Simulation summary

[LDA] Zr₆NO [P3̄1c], F on the O site (FO), on 1 of 4 sublattice sites: density of states within about 0.4 eV of the Fermi level = 0.720 states/eV per atom
[r2SCAN] Sc3InTi2Zn2N2 [Fmmm]: formation energy = -0.79 eV per atom